First-principles data

compound  system  method  remark  result
a free-standing (011) film of 8 cation layers cut from polar orthorhombic (Pca21) ZrO2  polar axis c, at +1.5% biaxial strain, bare, faces named by its polarization as cut  one-shot HSE06 on r2SCAN+rVV10 orbitals and geometries  not checked against measurements  bulk energy difference ΔE (equally strained parent crystal minus unstrained monoclinic P21/c) 80.6 meV per cation
a free-standing (111) film of 5 cation layers cut from cubic (Fm-3m) HfO2  at +1.5% biaxial strain, bare, held to its symmetry  LDA on r2SCAN+rVV10 geometries  not checked against measurements  bulk energy difference ΔE (equally strained parent crystal minus unstrained monoclinic P21/c) 194.8 meV per cation
freestanding (111)-oriented Hf<sub>0.5</sub>Zr<sub>0.5</sub>O<sub>2</sub> thin film 5 cation layers thick, cut from the ferroelectric orthorhombic Pca2_1 phase  polar axis c, Hf and Zr in alternate planes, at +1.5% biaxial strain, bare  PBEsol on r2SCAN+rVV10 geometries  not checked against measurements  bulk energy difference ΔE (equally strained parent crystal minus unstrained monoclinic P21/c) 73.9 meV per cation; vacuum level step across the film (positive-polarization side minus negative-polarization side) -1.16 eV